First-principles data

Zr3GeC (space group Cmcm) was studied in r²SCAN, where its average Bader charge of Zr equals 1.37 e, its average Bader charge of Ge equals -1.87 e and its average Bader charge of C equals -2.24 e.
Within r²SCAN, PdRh2Ca6 (space group Immm) is found to have an average Bader charge of Ca of 1.16 e, an average Bader charge of Rh of -2.39 e and an average Bader charge of Pd of -2.18 e.